First-principles data

## gas-phase dissociative ionization e⁻ + Ni(OH)(hfac) → Ni(hfac)⁺ + OH + 2 e⁻, hfac: hexafluoroacetylacetonato
ωB97M-V//ωB97X-D3(BJ) results
remark: not checked against measurements
thermochemical threshold energy at 0 K: 11.71 eV